Relaxed structures from a DFT study of O on Si's site at the double Shockley stacking fault (6,2) on (0001) in SiC (P63mc); 4H polytype

They can include metastable forms, forms that only their symmetry keeps from distorting, and reference structures, such as a clean host or a free molecule. Many lattices were held, and may come from another functional. Learned potentials proposed many of the starting structures, and made any amorphous part.

A periodic cell with the fault and a point defect at one site (144 C, 1 O and 143 Si atoms), relaxed in r2SCAN:
288
Lattice="9.2277 -5.3276 0 0 10.6552 0 -1.538 0.8879 30.1994" pbc="T T T"
Si 7.678 -2.67 0.004
Si 3.065 -0.007 0.004
Si 6.14 -0.006 0.004
Si 9.216 -0.007 0.004
Si 1.527 2.657 0.004
Si 4.603 2.656 0.004
Si 7.678 2.657 0.004
Si 3.065 5.32 0.004
Si 6.14 5.32 0.004
Si 9.217 5.321 0.005
Si 1.527 7.985 0.005
Si 4.603 7.985 0.004
C 7.683 -2.668 1.891
C 3.069 -0.004 1.891
C 6.145 -0.004 1.891
C 1.531 2.659 1.891
C 4.607 2.659 1.891
C 7.683 2.659 1.891
C -0.007 5.323 1.891
C 3.069 5.323 1.891
C 6.145 5.323 1.891
C 1.531 7.987 1.891
C 4.607 7.987 1.891
C -0.007 10.651 1.891
Si 6.146 -1.78 2.524
Si 1.532 0.884 2.524
Si 4.608 0.884 2.524
Si 7.684 0.884 2.524
Si -0.006 3.548 2.524
Si 3.07 3.548 2.524
Si 6.146 3.548 2.524
Si 1.532 6.211 2.523
Si 4.608 6.212 2.524
Si 7.684 6.212 2.523
Si -0.006 8.875 2.524
Si 3.07 8.875 2.524
C 6.151 -1.777 4.417
C 1.537 0.887 4.417
C 4.613 0.887 4.417
C 7.688 0.887 4.417
C -0.001 3.55 4.417
C 3.075 3.55 4.417
C 6.151 3.55 4.417
C 1.537 6.214 4.417
C 4.613 6.214 4.417
C 7.688 6.214 4.417
C -0.001 8.878 4.417
C 3.074 8.878 4.417
Si 7.689 -2.665 5.042
Si 3.075 -0.001 5.043
Si 6.151 -0.001 5.043
Si 1.538 2.663 5.043
Si 4.613 2.663 5.043
Si 7.689 2.663 5.043
Si -0.001 5.327 5.042
Si 3.076 5.327 5.043
Si 6.151 5.327 5.043
Si 1.537 7.99 5.042
Si 4.613 7.991 5.043
Si -0.001 10.654 5.042
C 4.618 -2.662 6.929
C 7.693 -2.662 6.929
C 0.003 0.002 6.929
C 3.079 0.002 6.929
C 6.155 0.002 6.929
C 1.542 2.665 6.929
C 4.618 2.666 6.929
C 7.693 2.666 6.929
C 0.004 5.33 6.929
C 3.08 5.33 6.929
C 6.156 5.329 6.929
C 1.541 7.993 6.929
Si 6.156 -3.55 7.562
Si 1.542 -0.885 7.562
Si 4.618 -0.886 7.562
Si 7.694 -0.886 7.562
Si 0.005 1.778 7.562
Si 3.081 1.779 7.562
Si 6.157 1.778 7.562
Si 1.542 4.442 7.562
Si 4.619 4.442 7.562
Si 7.694 4.442 7.562
Si 0.004 7.106 7.562
Si 3.08 7.106 7.562
C 6.161 -3.547 9.455
C 1.547 -0.882 9.455
C 4.623 -0.883 9.454
C 7.699 -0.884 9.454
C 0.01 1.781 9.454
C 3.086 1.782 9.455
C 6.162 1.781 9.455
C 1.547 4.445 9.454
C 4.623 4.446 9.455
C 7.699 4.445 9.456
C 0.009 7.109 9.455
C 3.084 7.109 9.454
Si 4.623 -2.658 10.08
Si 7.7 -2.659 10.08
Si 0.01 0.006 10.082
Si 3.086 0.006 10.08
Si 6.162 0.005 10.08
Si 1.548 2.669 10.081
Si 4.625 2.671 10.082
Si 7.7 2.67 10.082
Si 0.01 5.333 10.08
Si 3.086 5.334 10.08
Si 6.162 5.333 10.082
Si 1.547 7.998 10.08
C 4.627 -2.655 11.968
C 7.705 -2.658 11.967
C 0.014 0.008 11.969
C 3.09 0.009 11.967
C 6.167 0.007 11.966
C 1.553 2.672 11.968
C 4.632 2.674 11.97
C 7.705 2.672 11.971
C 0.014 5.334 11.968
C 3.09 5.337 11.966
C 6.166 5.336 11.971
C 1.55 8.001 11.967
Si 7.705 -4.432 12.599
Si 3.089 -1.766 12.596
Si 6.168 -1.769 12.592
Si 1.553 0.896 12.596
Si 4.631 0.897 12.594
Si 7.705 0.895 12.596
Si 0.015 3.558 12.596
Si 3.092 3.562 12.594
Si 6.171 3.563 12.604
Si 1.552 6.226 12.592
Si 4.628 6.225 12.596
Si 0.014 8.889 12.6
C 7.71 -4.43 14.49
C 3.092 -1.763 14.483
C 6.173 -1.769 14.477
C 1.556 0.898 14.484
C 4.635 0.9 14.479
C 7.708 0.896 14.484
C 0.019 3.559 14.483
C 3.097 3.564 14.479
C 6.179 3.567 14.498
C 1.555 6.229 14.477
C 4.631 6.227 14.484
C 0.019 8.891 14.49
Si 6.17 -3.542 15.111
Si 1.555 -0.875 15.117
Si 4.636 -0.878 15.1
Si 7.709 -0.881 15.109
Si 0.02 1.783 15.117
Si 3.097 1.788 15.104
Si 6.173 1.787 15.113
Si 1.558 4.453 15.1
Si 4.634 4.452 15.113
Si 7.721 4.458 15.134
Si 0.018 7.114 15.111
Si 3.092 7.116 15.109
C 6.171 -3.543 16.998
C 1.561 -0.874 17.009
C 4.644 -0.88 16.98
C 7.711 -0.881 16.996
C 0.024 1.788 17.009
C 3.099 1.789 16.985
C 6.175 1.79 16.999
C 1.56 4.462 16.98
C 4.638 4.452 16.999
C 7.737 4.467 17.046
C 0.018 7.115 16.998
C 3.093 7.118 16.996
Si 4.631 -2.652 17.622
Si 7.707 -2.656 17.629
Si 3.098 0.017 17.612
Si 6.173 0.009 17.621
Si 1.564 2.674 17.612
Si 4.633 2.674 17.621
Si 7.714 2.677 17.634
Si 0.02 5.336 17.622
Si 3.095 5.341 17.621
Si 6.175 5.341 17.634
Si 1.554 8.002 17.629
Si 0.069 0.04 17.689
C 3.254 -0.093 19.435
C 1.547 2.863 19.434
C 4.629 -2.669 19.51
C 7.694 -2.66 19.517
C 6.176 0.006 19.506
C 4.631 2.673 19.507
C 7.701 2.674 19.518
C 0.003 5.342 19.51
C 3.094 5.344 19.506
C 6.168 5.331 19.518
C 1.544 7.991 19.517
C 0.026 0.014 19.652
Si 6.153 -1.769 20.135
Si 4.624 0.899 20.126
Si 7.699 0.894 20.138
Si -0.001 3.555 20.135
Si 3.091 3.554 20.126
Si 6.16 3.556 20.138
Si 1.545 6.212 20.135
Si 4.624 6.219 20.138
Si 3.079 8.876 20.135
Si 7.677 -4.419 20.172
Si 0.012 8.857 20.172
O 1.266 0.729 20.368
C 6.132 -1.784 22.023
C 1.422 0.82 21.956
C 4.594 0.877 22.007
C 7.67 0.875 22.025
C -0.02 3.543 22.02
C 3.057 3.539 22.007
C 6.137 3.543 22.023
C 1.522 6.201 22.023
C 4.594 6.203 22.025
C 7.647 6.21 22.043
C -0.025 8.844 22.043
C 3.059 8.865 22.02
Si 4.593 -0.897 22.646
Si 3.029 1.748 22.569
Si -0.054 1.772 22.648
Si 1.52 4.425 22.646
Si 1.509 9.721 22.648
Si 7.669 -0.898 22.652
Si 6.13 1.767 22.65
Si 4.596 4.424 22.65
Si 7.669 4.427 22.661
Si -0.021 7.076 22.663
Si 3.057 7.089 22.652
Si 6.118 7.098 22.663
C 4.595 -0.9 24.539
C 7.67 -0.9 24.545
C -0.021 1.764 24.539
C 3.034 1.751 24.493
C 6.129 1.764 24.542
C 1.518 4.428 24.538
C 4.593 4.425 24.542
C 7.67 4.428 24.55
C 3.056 7.091 24.545
C 1.518 9.754 24.539
C -0.02 7.087 24.551
C 6.128 7.093 24.551
Si 4.584 0.876 25.149
Si 3.051 3.531 25.149
Si 6.131 -1.786 25.17
Si 1.514 0.873 25.159
Si 7.668 0.875 25.171
Si -0.018 3.542 25.166
Si 6.131 3.539 25.17
Si 1.52 6.202 25.17
Si 4.592 6.201 25.171
Si 7.668 6.204 25.17
Si -0.02 8.865 25.17
Si 3.059 8.867 25.166
C 1.521 0.877 27.047
C 4.591 0.88 27.042
C 3.058 3.535 27.042
C 6.134 -1.785 27.055
C 7.671 0.878 27.056
C -0.017 3.541 27.053
C 6.135 3.541 27.055
C 1.522 6.204 27.055
C 4.596 6.203 27.056
C 7.673 6.207 27.055
C -0.015 8.869 27.055
C 3.059 8.869 27.053
Si 7.674 -2.672 27.687
Si 3.059 -0.009 27.682
Si 6.132 -0.008 27.683
Si 1.522 2.652 27.682
Si 4.596 2.653 27.682
Si 7.674 2.654 27.687
Si -0.017 5.317 27.686
Si 3.06 5.313 27.683
Si 6.136 5.317 27.687
Si 1.523 7.981 27.687
Si 4.597 7.981 27.686
Si -0.015 10.646 27.685
C 7.678 -2.67 29.579
C 3.064 -0.007 29.576
C 6.138 -0.006 29.576
C 1.526 2.656 29.576
C 4.601 2.656 29.576
C 7.678 2.657 29.579
C -0.012 5.32 29.579
C 3.064 5.318 29.576
C 6.141 5.32 29.579
C 1.527 7.984 29.579
C 4.602 7.983 29.579
C -0.011 10.648 29.578

A periodic cell with the fault and a point defect at one site (144 C, 1 O and 143 Si atoms), relaxed in r2SCAN:
288
Lattice="9.2277 -5.3276 0 0 10.6552 0 -1.538 0.8879 30.1994" pbc="T T T"
Si 4.615 -2.664 0.008
Si 7.692 -2.665 0.009
Si 0.001 -0.001 0.008
Si 3.077 -0.001 0.008
Si 6.153 -0.001 0.008
Si 1.539 2.663 0.008
Si 4.615 2.663 0.008
Si 7.691 2.663 0.009
Si 0.001 5.327 0.009
Si 3.077 5.327 0.009
Si 6.153 5.327 0.009
Si 1.539 7.991 0.008
C 4.615 -2.664 1.895
C 7.691 -2.665 1.895
C 0.001 -0.001 1.895
C 3.077 -0.001 1.894
C 6.153 -0.001 1.894
C 1.539 2.663 1.895
C 4.615 2.663 1.895
C 7.691 2.663 1.895
C 0.001 5.327 1.895
C 3.077 5.327 1.895
C 6.153 5.327 1.895
C 1.539 7.991 1.894
Si 7.691 -4.44 2.526
Si 3.077 -1.776 2.525
Si 6.153 -1.776 2.525
Si 1.539 0.887 2.525
Si 4.615 0.887 2.525
Si 7.691 0.887 2.526
Si 0.001 3.551 2.526
Si 3.077 3.551 2.526
Si 6.153 3.551 2.526
Si 1.539 6.215 2.526
Si 4.615 6.215 2.526
Si 0.001 8.879 2.526
C 7.691 -4.44 4.418
C 3.077 -1.776 4.418
C 6.153 -1.776 4.418
C 1.539 0.887 4.418
C 4.615 0.887 4.418
C 7.69 0.888 4.418
C 0.001 3.551 4.418
C 3.077 3.551 4.418
C 6.153 3.551 4.418
C 1.539 6.215 4.418
C 4.615 6.215 4.418
C 0.001 8.879 4.418
Si 4.615 -2.664 5.041
Si 7.691 -2.664 5.042
Si 0.001 0 5.042
Si 3.077 0 5.041
Si 6.153 0 5.042
Si 1.539 2.663 5.042
Si 4.615 2.663 5.041
Si 7.691 2.663 5.042
Si 0.001 5.327 5.042
Si 3.077 5.327 5.042
Si 6.153 5.327 5.042
Si 1.539 7.991 5.042
C 4.614 -2.664 6.928
C 7.69 -2.664 6.928
C 0 0 6.928
C 3.076 0 6.928
C 6.152 0 6.928
C 1.538 2.664 6.928
C 4.614 2.664 6.928
C 7.69 2.664 6.928
C 0 5.328 6.928
C 3.076 5.328 6.928
C 6.152 5.327 6.928
C 1.538 7.991 6.928
Si 6.152 -3.552 7.558
Si 1.538 -0.888 7.558
Si 4.614 -0.888 7.559
Si 7.69 -0.888 7.558
Si 0 1.776 7.558
Si 3.076 1.776 7.559
Si 6.152 1.776 7.559
Si 1.538 4.44 7.558
Si 4.614 4.439 7.558
Si 7.69 4.44 7.558
Si 0 7.104 7.558
Si 3.076 7.103 7.559
C 0 1.776 9.45
C 6.151 -3.552 9.45
C 1.538 -0.888 9.451
C 4.614 -0.888 9.451
C 7.689 -0.887 9.45
C 3.076 1.776 9.451
C 6.151 1.776 9.451
C 1.537 4.44 9.451
C 4.613 4.44 9.451
C 7.689 4.44 9.451
C -0.001 7.105 9.451
C 3.075 7.104 9.451
Si 4.613 -2.664 10.075
Si 7.689 -2.664 10.073
Si 0 0 10.074
Si 3.076 0 10.075
Si 6.152 0 10.075
Si 1.538 2.664 10.074
Si 4.613 2.664 10.075
Si 7.689 2.664 10.075
Si -0.001 5.329 10.074
Si 3.075 5.328 10.075
Si 6.15 5.327 10.074
Si 1.538 7.992 10.075
C 4.613 -2.664 11.962
C 7.689 -2.664 11.958
C -0.001 0 11.96
C 3.076 0 11.962
C 6.152 0 11.962
C 1.537 2.665 11.96
C 4.613 2.664 11.963
C 7.689 2.665 11.963
C -0.001 5.33 11.961
C 3.074 5.328 11.963
C 6.149 5.327 11.961
C 1.537 7.992 11.963
Si 3.076 -1.776 12.589
Si 6.152 -1.776 12.586
Si 1.538 0.888 12.585
Si 4.614 0.888 12.589
Si 7.689 0.89 12.589
Si -0.001 3.554 12.583
Si 3.075 3.552 12.588
Si 6.151 3.552 12.589
Si 1.537 6.216 12.589
Si 4.612 6.215 12.589
Si 7.687 6.215 12.583
Si -0.001 8.88 12.588
C 3.076 -1.777 14.477
C 6.154 -1.777 14.472
C 1.536 0.889 14.471
C 4.615 0.888 14.477
C 7.689 0.89 14.478
C -0.002 3.556 14.467
C 3.075 3.552 14.476
C 6.151 3.553 14.478
C 1.536 6.216 14.478
C 4.611 6.215 14.478
C 7.685 6.215 14.468
C 0 8.88 14.476
Si 1.539 -0.887 15.099
Si 4.617 -0.89 15.098
Si 7.689 -0.886 15.1
Si -0.007 1.78 15.081
Si 3.075 1.775 15.099
Si 6.152 1.778 15.107
Si 1.536 4.439 15.099
Si 4.612 4.44 15.105
Si 7.689 4.442 15.099
Si -0.001 7.105 15.105
Si 3.074 7.103 15.107
Si 6.149 7.103 15.1
C 1.538 -0.884 16.987
C 4.622 -0.893 16.981
C 7.688 -0.884 16.988
C -0.015 1.785 16.957
C 3.072 1.774 16.987
C 6.153 1.781 16.997
C 1.533 4.434 16.991
C 4.612 4.438 16.994
C 7.692 4.446 16.991
C 0.001 7.106 16.994
C 3.072 7.099 16.997
C 6.147 7.102 16.989
Si 7.679 -2.658 17.611
Si 0.006 0.025 17.583
Si 3.076 0 17.611
Si 6.151 0.004 17.621
Si 1.519 2.647 17.583
Si 4.61 2.661 17.622
Si 7.696 2.674 17.622
Si -0.002 5.327 17.618
Si 3.07 5.317 17.622
Si 6.151 5.329 17.618
Si 1.538 7.996 17.622
Si 4.61 7.99 17.621
C 3.245 -0.098 19.441
C 7.66 -2.646 19.501
C 6.169 0.014 19.51
C 0.021 0.131 19.468
C 1.435 2.581 19.468
C 4.611 2.657 19.51
C 7.718 2.711 19.51
C 0.004 5.325 19.506
C 3.049 5.279 19.51
C 6.156 5.325 19.506
C 1.542 7.997 19.51
C 4.61 7.969 19.51
O 1.273 1.04 19.899
Si 7.672 -4.402 20.141
Si 6.134 -1.766 20.137
Si 4.619 0.893 20.15
Si 7.707 0.911 20.138
Si -0.042 3.548 20.141
Si 3.043 3.473 20.146
Si 6.154 3.557 20.139
Si 1.534 6.211 20.139
Si 4.603 6.189 20.138
Si 0.052 8.947 20.146
Si 3.073 8.872 20.15
C 7.687 -4.433 22.021
C 6.147 -1.773 22.023
C 4.622 0.889 22.031
C 7.695 0.894 22.022
C 3.068 3.538 22.023
C -0.007 3.55 22.021
C 6.154 3.552 22.023
C 1.539 6.213 22.023
C 4.611 6.207 22.022
C 0.008 8.892 22.023
C 3.079 8.871 22.031
C 1.542 0.885 22.24
Si 1.547 -0.893 22.664
Si 4.612 -0.887 22.66
Si 7.687 -0.885 22.655
Si -0.003 1.777 22.661
Si 3.085 1.77 22.664
Si 6.157 1.777 22.658
Si 1.533 4.434 22.654
Si 4.611 4.433 22.652
Si 7.692 4.446 22.654
Si 0.004 7.109 22.652
Si 3.077 7.098 22.658
Si 6.147 7.104 22.655
C 7.688 -0.886 24.547
C 6.157 1.777 24.549
C 1.537 4.437 24.547
C 4.614 4.438 24.545
C 7.692 4.442 24.547
C 0.001 7.104 24.545
C 3.077 7.099 24.55
C 6.149 7.103 24.547
C 4.614 -0.888 24.552
C -0.011 1.782 24.563
C 3.09 1.779 24.567
C 1.542 9.753 24.567
Si 7.687 -4.438 25.177
Si 6.152 -1.776 25.173
Si 1.539 0.887 25.164
Si 4.62 0.888 25.18
Si 7.692 0.889 25.172
Si -0.003 3.553 25.177
Si 3.078 3.552 25.177
Si 6.153 3.552 25.172
Si 1.538 6.214 25.172
Si 4.614 6.213 25.173
Si 0.001 8.877 25.177
Si 3.078 8.874 25.18
C 3.079 -1.778 27.065
C 6.154 -1.777 27.06
C 1.539 0.887 27.058
C 4.618 0.886 27.065
C 7.692 0.887 27.059
C 0.001 3.553 27.063
C 3.077 3.553 27.063
C 6.153 3.551 27.059
C 1.539 6.215 27.059
C 4.615 6.214 27.06
C 7.689 6.214 27.063
C -0.001 8.878 27.063
Si 4.617 -2.665 27.693
Si 7.691 -2.665 27.692
Si 0.002 0 27.691
Si 3.077 0 27.691
Si 6.155 -0.002 27.693
Si 1.539 2.662 27.691
Si 4.615 2.663 27.692
Si 7.69 2.663 27.692
Si 0.001 5.328 27.693
Si 3.077 5.328 27.692
Si 6.152 5.326 27.693
Si 1.539 7.991 27.692
C 4.616 -2.665 29.585
C 7.691 -2.665 29.584
C 0.001 -0.001 29.584
C 3.077 -0.001 29.584
C 6.154 -0.001 29.585
C 1.539 2.663 29.584
C 4.615 2.663 29.584
C 7.69 2.663 29.584
C 0.001 5.328 29.585
C 3.077 5.328 29.584
C 6.153 5.326 29.585
C 1.539 7.991 29.584

A periodic cell with the fault and a point defect at one site (144 C, 1 O and 143 Si atoms), relaxed in r2SCAN:
288
Lattice="9.2277 -5.3276 0 0 10.6552 0 -1.538 0.8879 30.1994" pbc="T T T"
Si 4.612 -2.659 0.005
Si 7.693 -2.661 0.008
Si 6.14 0.006 0.008
Si 9.224 0.004 0.007
Si 1.537 2.674 0.004
Si 4.61 2.666 0.008
Si 7.69 2.668 0.005
Si 3.079 5.331 0.007
Si 6.163 5.333 0.009
Si 1.538 7.984 -0.002
C 1.538 2.862 1.835
C 4.613 -2.653 1.891
C 7.696 -2.658 1.894
C 0.123 -0.045 1.861
C 2.952 -0.044 1.861
C 6.097 0.007 1.895
C 4.607 2.67 1.894
C 7.69 2.675 1.891
C -0.023 5.344 1.894
C 3.099 5.343 1.894
C 6.207 5.335 1.895
C 1.538 7.962 1.887
O 1.538 0.582 2.304
Si 7.774 -4.423 2.536
Si 6.147 -1.772 2.528
Si 4.53 0.904 2.536
Si 7.662 0.898 2.527
Si -0.005 3.561 2.534
Si 3.081 3.561 2.534
Si 6.156 3.556 2.528
Si 1.538 6.201 2.526
Si 4.642 6.226 2.526
Si 0.023 8.849 2.533
Si 3.053 8.849 2.533
C 7.703 -4.437 4.42
C 6.153 -1.774 4.419
C 4.601 0.891 4.42
C 7.682 0.893 4.418
C -0.004 3.565 4.42
C 3.081 3.565 4.42
C 6.151 3.554 4.419
C 1.538 6.218 4.419
C 4.622 6.22 4.417
C 0.001 8.875 4.419
C 3.075 8.875 4.42
C 1.538 0.892 4.621
Si 4.617 -2.662 5.046
Si 7.695 -2.658 5.046
Si 6.146 0.003 5.041
Si 1.538 2.679 5.023
Si 4.609 2.669 5.046
Si 7.687 2.665 5.046
Si -0.003 5.334 5.044
Si 3.08 5.334 5.044
Si 6.158 5.331 5.041
Si 3.079 -0.006 5.052
Si 1.538 7.992 5.05
Si -0.003 10.65 5.052
C 4.616 -2.662 6.932
C 7.69 -2.661 6.931
C 3.083 -0.005 6.947
C 6.151 0.002 6.928
C 1.539 2.676 6.934
C 4.614 2.666 6.931
C 7.689 2.666 6.932
C -0.001 5.335 6.93
C 3.078 5.335 6.93
C 6.154 5.33 6.928
C 1.538 7.994 6.934
C -0.006 10.651 6.947
Si 6.154 -3.55 7.562
Si 1.538 -0.886 7.568
Si 4.619 -0.888 7.569
Si 7.691 -0.884 7.561
Si 0.003 1.779 7.561
Si 3.074 1.779 7.561
Si 6.151 1.778 7.562
Si 1.539 4.449 7.562
Si 4.614 4.443 7.561
Si 7.685 4.439 7.569
Si -0.001 7.107 7.565
Si 3.077 7.107 7.564
C 6.153 -3.549 9.455
C 1.539 -0.886 9.459
C 4.618 -0.886 9.46
C 7.691 -0.884 9.454
C 0.001 1.779 9.455
C 3.076 1.779 9.455
C 6.152 1.778 9.455
C 1.539 4.446 9.456
C 4.614 4.443 9.454
C 7.687 4.441 9.46
C 0 7.107 9.456
C 3.077 7.108 9.456
Si 4.616 -2.662 10.082
Si 7.691 -2.661 10.079
Si 0 0.003 10.08
Si 3.077 0.003 10.08
Si 6.154 0.003 10.081
Si 1.539 2.668 10.079
Si 4.614 2.667 10.079
Si 7.689 2.666 10.082
Si 0.001 5.332 10.08
Si 3.077 5.332 10.08
Si 6.151 5.331 10.081
Si 1.539 7.994 10.082
C 4.615 -2.661 11.968
C 7.691 -2.66 11.966
C 0.001 0.004 11.967
C 3.077 0.004 11.967
C 6.154 0.003 11.968
C 1.539 2.667 11.966
C 4.615 2.667 11.966
C 7.69 2.666 11.968
C 0.001 5.331 11.967
C 3.077 5.331 11.967
C 6.152 5.331 11.968
C 1.539 7.994 11.968
Si 7.69 -4.436 12.594
Si 3.077 -1.772 12.594
Si 6.153 -1.773 12.593
Si 1.539 0.891 12.593
Si 4.615 0.891 12.593
Si 7.691 0.891 12.595
Si 0.001 3.555 12.593
Si 3.077 3.555 12.593
Si 6.153 3.555 12.594
Si 1.539 6.219 12.594
Si 4.615 6.219 12.595
Si 0.001 8.883 12.593
C 7.69 -4.436 14.481
C 3.077 -1.772 14.481
C 6.153 -1.772 14.48
C 1.539 0.891 14.48
C 4.615 0.891 14.48
C 7.691 0.891 14.482
C 0.001 3.555 14.48
C 3.077 3.555 14.48
C 6.153 3.555 14.481
C 1.539 6.219 14.481
C 4.615 6.219 14.481
C 0.001 8.883 14.48
Si 6.153 -3.548 15.107
Si 1.539 -0.885 15.107
Si 4.615 -0.885 15.107
Si 7.691 -0.885 15.107
Si 0.001 1.779 15.106
Si 3.077 1.779 15.106
Si 6.152 1.779 15.107
Si 1.539 4.443 15.106
Si 4.615 4.443 15.107
Si 7.691 4.443 15.107
Si 0.001 7.107 15.107
Si 3.077 7.107 15.107
C 6.152 -3.549 16.994
C 1.538 -0.885 16.994
C 4.615 -0.885 16.994
C 7.69 -0.885 16.994
C 0 1.779 16.994
C 3.077 1.779 16.994
C 6.152 1.779 16.994
C 1.539 4.443 16.994
C 4.614 4.443 16.994
C 7.69 4.443 16.994
C 0.001 7.107 16.994
C 3.077 7.107 16.994
Si 4.615 -2.661 17.62
Si 7.69 -2.661 17.62
Si 0.001 0.003 17.62
Si 3.076 0.003 17.62
Si 6.152 0.003 17.62
Si 1.539 2.667 17.619
Si 4.614 2.667 17.62
Si 7.69 2.667 17.62
Si 0.001 5.331 17.619
Si 3.076 5.331 17.62
Si 6.152 5.331 17.62
Si 1.539 7.994 17.62
C 4.614 -2.661 19.508
C 7.69 -2.661 19.507
C 0 0.003 19.508
C 3.076 0.003 19.507
C 6.152 0.003 19.507
C 1.538 2.666 19.507
C 4.614 2.667 19.508
C 7.69 2.667 19.508
C 0 5.331 19.506
C 3.076 5.33 19.507
C 6.152 5.33 19.507
C 1.538 7.994 19.508
Si 7.69 -4.437 20.133
Si 3.076 -1.773 20.133
Si 6.152 -1.773 20.133
Si 1.538 0.891 20.132
Si 4.614 0.891 20.133
Si 7.69 0.891 20.133
Si 0 3.555 20.132
Si 3.076 3.555 20.133
Si 6.152 3.555 20.133
Si 1.538 6.218 20.133
Si 4.614 6.218 20.133
Si 0 8.882 20.133
C 7.689 -4.437 22.019
C 3.076 -1.773 22.02
C 6.151 -1.772 22.02
C 1.538 0.891 22.019
C 4.613 0.891 22.02
C 7.689 0.891 22.019
C 0 3.555 22.018
C 3.076 3.555 22.019
C 6.151 3.555 22.02
C 1.538 6.219 22.019
C 4.614 6.219 22.02
C 0 8.882 22.02
Si 1.538 -0.885 22.65
Si 7.689 -0.884 22.65
Si 0 1.78 22.649
Si 1.538 4.443 22.65
Si 0 7.106 22.649
Si 6.151 -3.548 22.65
Si 4.614 -0.884 22.651
Si 3.076 1.779 22.65
Si 6.151 1.779 22.651
Si 4.613 4.443 22.651
Si 7.689 4.443 22.65
Si 3.076 7.107 22.65
C 6.15 -3.547 24.543
C 1.538 -0.884 24.542
C 4.614 -0.884 24.544
C 7.689 -0.884 24.542
C -0.001 1.78 24.541
C 3.076 1.78 24.542
C 6.151 1.78 24.543
C 1.538 4.443 24.542
C 4.613 4.444 24.544
C 7.689 4.443 24.542
C -0.001 7.105 24.541
C 3.076 7.108 24.543
Si 7.688 -4.435 25.164
Si 3.076 -1.772 25.167
Si 6.152 -1.771 25.169
Si 1.538 0.893 25.164
Si 4.613 0.892 25.169
Si 7.688 0.891 25.166
Si -0.001 3.556 25.166
Si 3.075 3.556 25.169
Si 6.15 3.556 25.168
Si 1.539 6.219 25.166
Si 4.613 6.22 25.168
Si -0.001 8.881 25.163
C 7.689 -4.434 27.049
C 1.538 0.893 27.048
C -0.001 8.878 27.047
C 3.076 -1.771 27.054
C 6.151 -1.771 27.056
C 4.612 0.893 27.056
C 7.686 0.892 27.052
C 0 3.559 27.051
C 3.075 3.556 27.056
C 6.15 3.557 27.055
C 1.541 6.22 27.051
C 4.614 6.22 27.056
Si 4.614 -2.659 27.688
Si 7.691 -2.657 27.683
Si 3.073 0.005 27.684
Si 6.15 0.005 27.689
Si 1.535 2.67 27.684
Si 4.612 2.668 27.689
Si 7.688 2.667 27.684
Si 0 5.337 27.682
Si 3.077 5.332 27.689
Si 6.153 5.333 27.684
Si 1.539 7.994 27.683
Si -0.001 10.654 27.666
C 0 10.643 29.547
C 4.615 -2.658 29.582
C 7.694 -2.661 29.577
C 3.067 0.006 29.581
C 6.146 0.004 29.584
C 1.533 2.667 29.577
C 4.612 2.669 29.582
C 7.686 2.666 29.576
C -0.001 5.344 29.567
C 3.081 5.332 29.584
C 6.159 5.333 29.581
C 1.541 7.994 29.576
Si -1.514 0.887 30.172
Si 1.513 0.887 30.172
